Simulation summary

Task: estimate the GFN1-xTB (tight binding) result for monoclinic GeSi$_{5}$Sn$_{2}$ (space group Cm).
Answer: bulk modulus B 53 GPa

Task: estimate the PBEsol+D3(BJ) result for monoclinic AgBiClP (space group Pm) (at a pressure of 1.5 GPa).
Answer: electronic DOS in a window of about ±0.2 eV centered on the Fermi energy 0.213 states/eV per atom

Q: What does Stillinger-Weber (force field) give for monoclinic Cd$_{4}$SSe$_{2}$Te (space group Pm) (remark: without LO-TO splitting)?
A: The highest-frequency Γ mode without LO–TO splitting is 343 1/cm.

Q: What does PBE give for RhGe (space group Pnma)?
A: The distance from germanium to the furthest atom in its first coordination sphere is 2.896 Å.

Q: What does PBEsol+D3(BJ) give for Cd4HgS5 (space group P3m1) (+0.8% uniaxial strain along [0001])?
A: The calculated lowest direct band-gap energy E$_{dir}$ is 0.705 eV.

In the lab, SiC (α, wurtzite, P63mc) shows an electron mass of 0.6 m_e.
Task: estimate the WC result for 14H-SiC (space group P3m1).
Answer: m$_{e}$* 0.44 mₑ

Task: estimate the r2SCAN+rVV10 result for tetragonal F$_{8}$GePb$_{2}$Sn (space group P4mm).
Answer: atomic volume 15.0 Å³/atom

Q: What does r2SCAN+rVV10 give for TeSnO4 (space group Cmmm)?
A: The hole eff. mass (directional harmonic avg.) is 0.621 mₑ.

Task: estimate the PET-OMAD-S (machine-learned potential) result for alpha-Ga2O3 (space group R-3c) (+2% uniaxial strain along [0001]).
Answer: energy difference ΔE with respect to the unstrained lattice 3.275 meV per atom and longitudinal stress in uniaxial tension (+) or compression (−) 5.361 GPa

Task: estimate the PBEsol result for Mg3FeSi2O8 (space group Pmc21) (+1.5% uniaxial strain along [010]).
Answer: net magnetic moment μ 0.29 μ_B/atom

Q: What does PBE give for HfTaNbTiO8 (space group Cmm2, orthorhombic)?
A: The atomic volume is 12.0 Å³/atom.

Q: What does PET-OMat-S (machine-learned potential) give for SrMg2Al2 (space group Cm)?
A: The bulk modulus B is 36 GPa.